Computed values

DFT-r2SCAN predicts that tetragonal ordered Na0.5Li3.5Cu2PbSn (P-42m, #111) has a width of the clear window above the lowest plasmon of 0.21 eV, a width of the hyperbolic range of photon energy of 0.00 eV, a chroma C* of 58, a lightness L* of 54, a redness a* of 55 and a yellowness b* of -19.
DFT-r2SCAN gives cubic Zn3AlSe4 (P-43m, #215) a width of the clear window above the lowest plasmon of 1.05 eV, a width of the hyperbolic range of photon energy of 0.00 eV, a chroma C* of 14, a lightness L* of 42, a redness a* of -6 and a yellowness b* of -12.
DFT-r2SCAN gives Hg2PoF5 (P41212) a width of the clear window above the lowest plasmon of 2.43 eV, a width of the hyperbolic range of photon energy of 1.81 eV, a chroma C* of 63, a lightness L* of 53, a redness a* of 43 and a yellowness b* of 46.
DFT-r2SCAN gives Be12SiB6 (P1) a width of the clear window above the lowest plasmon of 0.00 eV, a width of the hyperbolic range of photon energy of 0.00 eV, a chroma C* of 55, a lightness L* of 56, a redness a* of 52 and a yellowness b* of 16.
DFT-r2SCAN predicts that MgSc3CO3 (Pm-3m) has a width of the clear window above the lowest plasmon of 0.10 eV, a width of the hyperbolic range of photon energy of 0.00 eV, a chroma C* of 20, a lightness L* of 38, a redness a* of 2 and a yellowness b* of -20.
r2SCAN+rVV10 predicts that cubic In2GaO4 (Fd-3m, #227) has a width of the clear window above the lowest plasmon of 0.00 eV, a width of the hyperbolic range of photon energy of 0.00 eV, a chroma C* of 21, a lightness L* of 35, a redness a* of 9 and a yellowness b* of 19.
DFT-r2SCAN predicts that cubic Sc4ON3 (Pm-3m, #221) has a width of the clear window above the lowest plasmon of 0.77 eV, a width of the hyperbolic range of photon energy of 0.00 eV, a chroma C* of 29, a lightness L* of 33, a redness a* of -3 and a yellowness b* of -29.
r2SCAN+rVV10 predicts that La8Mg2P3S6 (P2/m) has a width of the clear window above the lowest plasmon of 0.00 eV, a width of the hyperbolic range of photon energy of 0.00 eV, a chroma C* of 23, a lightness L* of 42, a redness a* of 16 and a yellowness b* of -16.
DFT-r2SCAN predicts that orthorhombic Mg3NbN3F (Pmmm, #47) has a width of the clear window above the lowest plasmon of 1.16 eV, a width of the hyperbolic range of photon energy of 0.70 eV, a chroma C* of 16, a lightness L* of 41, a redness a* of -2 and a yellowness b* of -16.
DFT-r2SCAN predicts that rock-salt HfN (Fm-3m) has a width of the clear window above the lowest plasmon of 0.13 eV, a width of the hyperbolic range of photon energy of 0.00 eV, a chroma C* of 5, a lightness L* of 97, a redness a* of -1 and a yellowness b* of 5.
DFT-r2SCAN predicts that triclinic In5SnO6(OH)6 (P1, #1) has a width of the clear window above the lowest plasmon of 3.29 eV, a width of the hyperbolic range of photon energy of 0.06 eV, a chroma C* of 15, a lightness L* of 21, a redness a* of -4 and a yellowness b* of -15.
DFT-r2SCAN gives monoclinic ZnSc8Ti9N18 (C2/m, #12) a width of the clear window above the lowest plasmon of 0.00 eV, a width of the hyperbolic range of photon energy of 0.00 eV, a chroma C* of 15, a lightness L* of 48, a redness a* of -8 and a yellowness b* of -13.
DFT-r2SCAN predicts that K8TaMo7O24 (P4/mmm) has a width of the clear window above the lowest plasmon of 1.23 eV, a width of the hyperbolic range of photon energy of 0.00 eV, a chroma C* of 71, a lightness L* of 39, a redness a* of 71 and a yellowness b* of 2.
DFT-r2SCAN gives cubic Na3Mo4O12 (Im-3, #204) a width of the clear window above the lowest plasmon of 1.13 eV, a width of the hyperbolic range of photon energy of 0.00 eV, a chroma C* of 61, a lightness L* of 33, a redness a* of 59 and a yellowness b* of -14.
DFT-r2SCAN predicts that Ti7O9N2 (C2/m) has a width of the clear window above the lowest plasmon of 0.00 eV, a width of the hyperbolic range of photon energy of 0.00 eV, a chroma C* of 22, a lightness L* of 52, a redness a* of 11 and a yellowness b* of 19.
DFT-r2SCAN predicts that monoclinic Sc7Ti2TaN10 (P2/m, #10) has a width of the clear window above the lowest plasmon of 0.00 eV, a width of the hyperbolic range of photon energy of 0.00 eV, a chroma C* of 26, a lightness L* of 42, a redness a* of 20 and a yellowness b* of -16.